Calculated properties

InOF (Fddd), (111) surface
functional: DFT (r2SCAN)
surface energy: 1.03 J/m2

intermetallic CrGa4 (Im-3m), (111) surface, ISPIN = 1
functional: DFT (r2SCAN)
surface energy: 1.66 J/m2

intermetallic Mn2VGa (Fm-3m), (210) surface
functional: DFT (r2SCAN)
surface energy: 1.85 J/m2

Na4VO4 (P-1), (011) surface
functional: DFT (r2SCAN)
remark: may be polar
surface energy: 0.53 J/m2

lead titanium oxide Pb2Ti3O8 (C2/m), (100) surface
functional: r2SCAN+U
surface energy: 0.14 J/m2

Cu2B2SeS3 (C2), (101) surface
functional: DFT (r2SCAN)
surface energy: 0.42 J/m2

thorium aluminum carbide Th2Al2C3 (Pnnm), (021) surface
functional: DFT (r2SCAN)
surface energy: 1.53 J/m2

intermetallic Sc3Cu2Ga (P-3m1), (01-14) surface
functional: DFT (r2SCAN)
surface energy: 1.40 J/m2